According to r2SCAN, Sr<sub>4</sub>Mg<sub>3</sub>Al<sub>5</sub> (P6<sub>3</sub>/mmc) has a plasma frequency ω<sub>p</sub> of 2.87 eV, an rms Fermi velocity ⟨v_F²⟩^(1/2) of 4.38 ×10⁵ m/s, a product of resistivity and mean free path of 27.9 ×10⁻¹⁶ Ω m², a plasma frequency along the direction where it is lowest of 2.16 eV, a maximum plasma energy ħω_p of 3.16 eV and a product of bulk resistivity and mean free path (ρ<sub>0λ</sub>) along the optimal axis of 23.5 ×10⁻¹⁶ Ω m².

According to r2SCAN, AgZn<sub>3</sub> (P6<sub>3</sub>/mmc) has a plasma frequency ω<sub>p</sub> of 8.38 eV, an rms Fermi velocity ⟨v_F²⟩^(1/2) of 13.6 ×10⁵ m/s, a product of resistivity and mean free path of 10.0 ×10⁻¹⁶ Ω m², a plasma frequency along the direction where it is lowest of 8.34 eV, a maximum plasma energy ħω_p of 8.44 eV and a product of bulk resistivity and mean free path (ρ<sub>0λ</sub>) along the optimal axis of 9.46 ×10⁻¹⁶ Ω m².

At the r2SCAN level, Hf<sub>2</sub>TiCu<sub>4</sub>Si<sub>4</sub> (Immm) shows a plasma frequency ω<sub>p</sub> of 3.47 eV, an rms Fermi velocity ⟨v_F²⟩^(1/2) of 3.86 ×10⁵ m/s, a product of resistivity and mean free path of 17.4 ×10⁻¹⁶ Ω m², a plasma frequency along the direction where it is lowest of 3.14 eV, a maximum plasma energy ħω_p of 3.91 eV and a product of bulk resistivity and mean free path (ρ<sub>0λ</sub>) along the optimal axis of 13.6 ×10⁻¹⁶ Ω m².

According to r2SCAN, Ca2Rh3AuSn4 (P-4m2) has a plasma frequency ω<sub>p</sub> of 4.36 eV, an rms Fermi velocity ⟨v_F²⟩^(1/2) of 5.13 ×10⁵ m/s, a product of resistivity and mean free path of 13.8 ×10⁻¹⁶ Ω m², a plasma frequency along the direction where it is lowest of 3.28 eV, a maximum plasma energy ħω_p of 4.81 eV and a product of bulk resistivity and mean free path (ρ<sub>0λ</sub>) along the optimal axis of 11.3 ×10⁻¹⁶ Ω m².

At the r2SCAN level, Ti<sub>4</sub>VH<sub>10</sub> (I4/m) shows a plasma frequency ω<sub>p</sub> of 2.68 eV, an rms Fermi velocity ⟨v_F²⟩^(1/2) of 2.11 ×10⁵ m/s, a product of resistivity and mean free path of 16.5 ×10⁻¹⁶ Ω m², a plasma frequency along the direction where it is lowest of 2.60 eV, a maximum plasma energy ħω_p of 2.72 eV and a product of bulk resistivity and mean free path (ρ<sub>0λ</sub>) along the optimal axis of 15.6 ×10⁻¹⁶ Ω m².

At the r2SCAN level, AgZn<sub>2</sub>Al<sub>3</sub> (Cmc2<sub>1</sub>) shows a plasma frequency ω<sub>p</sub> of 5.65 eV, an rms Fermi velocity ⟨v_F²⟩^(1/2) of 10.1 ×10⁵ m/s, a product of resistivity and mean free path of 16.4 ×10⁻¹⁶ Ω m², a plasma frequency along the direction where it is lowest of 4.35 eV, a maximum plasma energy ħω_p of 7.07 eV and a product of bulk resistivity and mean free path (ρ<sub>0λ</sub>) along the optimal axis of 11.1 ×10⁻¹⁶ Ω m².

At the r²SCAN+rVV10 level, Ca<sub>6</sub>P<sub>2</sub>N (P2<sub>1</sub>/c) shows a plasma frequency ω<sub>p</sub> of 0.25 eV, an rms Fermi velocity ⟨v_F²⟩^(1/2) of 1.43 ×10⁵ m/s, a plasma frequency along the direction where it is lowest of 0.22 eV, a maximum plasma energy ħω_p of 0.29 eV, a product of bulk resistivity and mean free path (ρ<sub>0λ</sub>) along the optimal axis of 981 ×10⁻¹⁶ Ω m² and a transport spin polarization of 100 %.

According to r2SCAN, Ba<sub>2</sub>PtAg (P2<sub>1</sub>/m) has a plasma frequency ω<sub>p</sub> of 3.32 eV, an rms Fermi velocity ⟨v_F²⟩^(1/2) of 5.01 ×10⁵ m/s, a product of resistivity and mean free path of 23.7 ×10⁻¹⁶ Ω m², a plasma frequency along the direction where it is lowest of 3.00 eV, a maximum plasma energy ħω_p of 3.59 eV and a product of bulk resistivity and mean free path (ρ<sub>0λ</sub>) along the optimal axis of 21.5 ×10⁻¹⁶ Ω m².

According to r2SCAN, Au2SiBi (R-3m) has a plasma frequency ω<sub>p</sub> of 8.11 eV, an rms Fermi velocity ⟨v_F²⟩^(1/2) of 11.6 ×10⁵ m/s, a product of resistivity and mean free path of 9.00 ×10⁻¹⁶ Ω m², a plasma frequency along the direction where it is lowest of 7.54 eV, a maximum plasma energy ħω_p of 8.38 eV and a product of bulk resistivity and mean free path (ρ<sub>0λ</sub>) along the optimal axis of 8.59 ×10⁻¹⁶ Ω m².

According to r2SCAN, SrLa<sub>3</sub>V<sub>4</sub>O<sub>16</sub> (P-4m2) has a plasma frequency ω<sub>p</sub> of 0.83 eV, an rms Fermi velocity ⟨v_F²⟩^(1/2) of 1.01 ×10⁵ m/s, a product of resistivity and mean free path of 76.8 ×10⁻¹⁶ Ω m², a plasma frequency along the direction where it is lowest of 0.73 eV, a maximum plasma energy ħω_p of 0.88 eV and a product of bulk resistivity and mean free path (ρ<sub>0λ</sub>) along the optimal axis of 70.0 ×10⁻¹⁶ Ω m².

At the r2SCAN level, Y2NS (R-3m) shows a plasma frequency ω<sub>p</sub> of 4.49 eV, an rms Fermi velocity ⟨v_F²⟩^(1/2) of 6.64 ×10⁵ m/s, a product of resistivity and mean free path of 16.8 ×10⁻¹⁶ Ω m², a plasma frequency along the direction where it is lowest of 3.97 eV, a maximum plasma energy ħω_p of 4.73 eV and a product of bulk resistivity and mean free path (ρ<sub>0λ</sub>) along the optimal axis of 15.4 ×10⁻¹⁶ Ω m².

At the r2SCAN level, Pt2VGa (P4/mmm) shows a plasma frequency ω<sub>p</sub> of 3.18 eV, an rms Fermi velocity ⟨v_F²⟩^(1/2) of 3.99 ×10⁵ m/s, a product of resistivity and mean free path of 22.4 ×10⁻¹⁶ Ω m², a plasma frequency along the direction where it is lowest of 2.39 eV, a maximum plasma energy ħω_p of 4.34 eV and a product of bulk resistivity and mean free path (ρ<sub>0λ</sub>) along the optimal axis of 14.0 ×10⁻¹⁶ Ω m².

At the r2SCAN level, LaMg<sub>5</sub>Ag<sub>2</sub> (Immm) shows a plasma frequency ω<sub>p</sub> of 5.06 eV, an rms Fermi velocity ⟨v_F²⟩^(1/2) of 6.37 ×10⁵ m/s, a product of resistivity and mean free path of 13.1 ×10⁻¹⁶ Ω m², a plasma frequency along the direction where it is lowest of 4.35 eV, a maximum plasma energy ħω_p of 5.55 eV and a product of bulk resistivity and mean free path (ρ<sub>0λ</sub>) along the optimal axis of 10.8 ×10⁻¹⁶ Ω m².

At the r2SCAN level, VRh<sub>2</sub>Cu (Fm-3m) shows a plasma frequency ω<sub>p</sub> of 2.71 eV, an rms Fermi velocity ⟨v_F²⟩^(1/2) of 3.89 ×10⁵ m/s and a product of resistivity and mean free path of 29.6 ×10⁻¹⁶ Ω m².

According to r2SCAN, Ca<sub>6</sub>Au<sub>5</sub>As (Immm) has a plasma frequency ω<sub>p</sub> of 3.73 eV, an rms Fermi velocity ⟨v_F²⟩^(1/2) of 5.50 ×10⁵ m/s, a product of resistivity and mean free path of 21.1 ×10⁻¹⁶ Ω m², a plasma frequency along the direction where it is lowest of 2.84 eV, a maximum plasma energy ħω_p of 4.35 eV and a product of bulk resistivity and mean free path (ρ<sub>0λ</sub>) along the optimal axis of 16.7 ×10⁻¹⁶ Ω m².

According to r2SCAN, Ca<sub>2</sub>AgAu<sub>4</sub>Zn<sub>3</sub> (P-4m2) has a plasma frequency ω<sub>p</sub> of 5.30 eV, an rms Fermi velocity ⟨v_F²⟩^(1/2) of 8.06 ×10⁵ m/s, a product of resistivity and mean free path of 14.8 ×10⁻¹⁶ Ω m², a plasma frequency along the direction where it is lowest of 4.72 eV, a maximum plasma energy ħω_p of 5.57 eV and a product of bulk resistivity and mean free path (ρ<sub>0λ</sub>) along the optimal axis of 13.4 ×10⁻¹⁶ Ω m².

According to r2SCAN, CrNi<sub>9</sub>Sb<sub>2</sub> (P4/mmm) has a plasma frequency ω<sub>p</sub> of 2.42 eV, an rms Fermi velocity ⟨v_F²⟩^(1/2) of 2.03 ×10⁵ m/s, a product of resistivity and mean free path of 19.3 ×10⁻¹⁶ Ω m², a plasma frequency along the direction where it is lowest of 2.29 eV, a maximum plasma energy ħω_p of 2.48 eV and a product of bulk resistivity and mean free path (ρ<sub>0λ</sub>) along the optimal axis of 17.6 ×10⁻¹⁶ Ω m².

At the r2SCAN level, V<sub>3</sub>Fe<sub>3</sub>Al<sub>2</sub> (R3m) shows a plasma frequency ω<sub>p</sub> of 0.22 eV, an rms Fermi velocity ⟨v_F²⟩^(1/2) of 1.24 ×10⁵ m/s, a plasma frequency along the direction where it is lowest of 0.20 eV, a maximum plasma energy ħω_p of 0.23 eV and a transport spin polarization of 18 %.

According to r2SCAN, La<sub>12</sub>MgCu<sub>5</sub> (Immm) has a plasma frequency ω<sub>p</sub> of 1.61 eV, an rms Fermi velocity ⟨v_F²⟩^(1/2) of 1.51 ×10⁵ m/s, a product of resistivity and mean free path of 31.6 ×10⁻¹⁶ Ω m², a plasma frequency along the direction where it is lowest of 1.47 eV, a maximum plasma energy ħω_p of 1.80 eV and a product of bulk resistivity and mean free path (ρ<sub>0λ</sub>) along the optimal axis of 26.2 ×10⁻¹⁶ Ω m².

According to r2SCAN, Ti2WB6 (P6/mmm) has a plasma frequency ω<sub>p</sub> of 6.15 eV, an rms Fermi velocity ⟨v_F²⟩^(1/2) of 6.82 ×10⁵ m/s, a product of resistivity and mean free path of 9.26 ×10⁻¹⁶ Ω m², a plasma frequency along the direction where it is lowest of 6.10 eV, a maximum plasma energy ħω_p of 6.17 eV and a product of bulk resistivity and mean free path (ρ<sub>0λ</sub>) along the optimal axis of 9.11 ×10⁻¹⁶ Ω m².

At the r²SCAN+rVV10 level, La<sub>2</sub>AsSe (R-3m) shows a plasma frequency ω<sub>p</sub> of 4.19 eV, an rms Fermi velocity ⟨v_F²⟩^(1/2) of 7.09 ×10⁵ m/s, a product of resistivity and mean free path of 20.4 ×10⁻¹⁶ Ω m², a plasma frequency along the direction where it is lowest of 4.14 eV, a maximum plasma energy ħω_p of 4.29 eV and a product of bulk resistivity and mean free path (ρ<sub>0λ</sub>) along the optimal axis of 19.3 ×10⁻¹⁶ Ω m².

According to r²SCAN+rVV10, Sn<sub>6</sub>P<sub>2</sub>TeSe<sub>3</sub> (C2/m) has a plasma frequency ω<sub>p</sub> of 4.41 eV, an rms Fermi velocity ⟨v_F²⟩^(1/2) of 7.14 ×10⁵ m/s, a product of resistivity and mean free path of 19.3 ×10⁻¹⁶ Ω m², a plasma frequency along the direction where it is lowest of 4.02 eV, a maximum plasma energy ħω_p of 4.60 eV and a product of bulk resistivity and mean free path (ρ<sub>0λ</sub>) along the optimal axis of 17.6 ×10⁻¹⁶ Ω m².

At the r2SCAN level, Rh3Pt3Sn2 (Pmmm) shows a plasma frequency ω<sub>p</sub> of 3.63 eV, an rms Fermi velocity ⟨v_F²⟩^(1/2) of 3.47 ×10⁵ m/s, a product of resistivity and mean free path of 13.5 ×10⁻¹⁶ Ω m², a plasma frequency along the direction where it is lowest of 3.45 eV, a maximum plasma energy ħω_p of 3.72 eV and a product of bulk resistivity and mean free path (ρ<sub>0λ</sub>) along the optimal axis of 12.8 ×10⁻¹⁶ Ω m².

At the r2SCAN level, Mg2Ni2In3 (C2/m) shows a plasma frequency ω<sub>p</sub> of 5.05 eV, an rms Fermi velocity ⟨v_F²⟩^(1/2) of 7.76 ×10⁵ m/s, a product of resistivity and mean free path of 15.8 ×10⁻¹⁶ Ω m², a plasma frequency along the direction where it is lowest of 3.91 eV, a maximum plasma energy ħω_p of 6.23 eV and a product of bulk resistivity and mean free path (ρ<sub>0λ</sub>) along the optimal axis of 11.0 ×10⁻¹⁶ Ω m².

According to r2SCAN, W2Mo6Cr (P-3m1) has a plasma frequency ω<sub>p</sub> of 4.60 eV, an rms Fermi velocity ⟨v_F²⟩^(1/2) of 4.83 ×10⁵ m/s, a product of resistivity and mean free path of 12.4 ×10⁻¹⁶ Ω m², a plasma frequency along the direction where it is lowest of 4.38 eV, a maximum plasma energy ħω_p of 5.00 eV and a product of bulk resistivity and mean free path (ρ<sub>0λ</sub>) along the optimal axis of 10.7 ×10⁻¹⁶ Ω m².

According to r2SCAN, MnCoB (Pmma) has a plasma frequency ω<sub>p</sub> of 3.30 eV, an rms Fermi velocity ⟨v_F²⟩^(1/2) of 3.42 ×10⁵ m/s, a product of resistivity and mean free path of 16.4 ×10⁻¹⁶ Ω m², a plasma frequency along the direction where it is lowest of 2.89 eV, a maximum plasma energy ħω_p of 3.97 eV and a product of bulk resistivity and mean free path (ρ<sub>0λ</sub>) along the optimal axis of 11.0 ×10⁻¹⁶ Ω m².

According to r2SCAN, Ba<sub>2</sub>PdAg<sub>3</sub>Sn<sub>4</sub> (P-4m2) has a plasma frequency ω<sub>p</sub> of 4.56 eV, an rms Fermi velocity ⟨v_F²⟩^(1/2) of 6.76 ×10⁵ m/s, a product of resistivity and mean free path of 16.9 ×10⁻¹⁶ Ω m², a plasma frequency along the direction where it is lowest of 2.37 eV, a maximum plasma energy ħω_p of 5.33 eV and a product of bulk resistivity and mean free path (ρ<sub>0λ</sub>) along the optimal axis of 12.6 ×10⁻¹⁶ Ω m².

According to r2SCAN, Y<sub>5</sub>Ni<sub>6</sub>In<sub>11</sub> (Cmmm) has a plasma frequency ω<sub>p</sub> of 2.41 eV, an rms Fermi velocity ⟨v_F²⟩^(1/2) of 3.24 ×10⁵ m/s, a product of resistivity and mean free path of 30.3 ×10⁻¹⁶ Ω m², a plasma frequency along the direction where it is lowest of 1.52 eV, a maximum plasma energy ħω_p of 3.29 eV and a product of bulk resistivity and mean free path (ρ<sub>0λ</sub>) along the optimal axis of 17.9 ×10⁻¹⁶ Ω m².

At the r2SCAN level, MgAg<sub>3</sub>Zn<sub>4</sub> (Immm) shows a plasma frequency ω<sub>p</sub> of 8.51 eV, an rms Fermi velocity ⟨v_F²⟩^(1/2) of 13.3 ×10⁵ m/s, a product of resistivity and mean free path of 9.37 ×10⁻¹⁶ Ω m², a plasma frequency along the direction where it is lowest of 8.31 eV, a maximum plasma energy ħω_p of 8.78 eV and a product of bulk resistivity and mean free path (ρ<sub>0λ</sub>) along the optimal axis of 8.88 ×10⁻¹⁶ Ω m².

According to r2SCAN, CaZn<sub>11</sub>Si (C2/m) has a plasma frequency ω<sub>p</sub> of 5.53 eV, an rms Fermi velocity ⟨v_F²⟩^(1/2) of 9.27 ×10⁵ m/s, a product of resistivity and mean free path of 16.0 ×10⁻¹⁶ Ω m², a plasma frequency along the direction where it is lowest of 4.94 eV, a maximum plasma energy ħω_p of 6.55 eV and a product of bulk resistivity and mean free path (ρ<sub>0λ</sub>) along the optimal axis of 11.9 ×10⁻¹⁶ Ω m².

According to r2SCAN, LaNiPtAl (R3m) has a plasma frequency ω<sub>p</sub> of 4.88 eV, an rms Fermi velocity ⟨v_F²⟩^(1/2) of 5.39 ×10⁵ m/s, a product of resistivity and mean free path of 12.5 ×10⁻¹⁶ Ω m², a plasma frequency along the direction where it is lowest of 3.82 eV, a maximum plasma energy ħω_p of 5.34 eV and a product of bulk resistivity and mean free path (ρ<sub>0λ</sub>) along the optimal axis of 11.1 ×10⁻¹⁶ Ω m².

At the r2SCAN level, Sc<sub>2</sub>Zn<sub>3</sub>Al (P6<sub>3</sub>/mmc) shows a plasma frequency ω<sub>p</sub> of 3.76 eV, an rms Fermi velocity ⟨v_F²⟩^(1/2) of 3.67 ×10⁵ m/s, a product of resistivity and mean free path of 13.9 ×10⁻¹⁶ Ω m², a plasma frequency along the direction where it is lowest of 3.09 eV, a maximum plasma energy ħω_p of 4.05 eV and a product of bulk resistivity and mean free path (ρ<sub>0λ</sub>) along the optimal axis of 12.5 ×10⁻¹⁶ Ω m².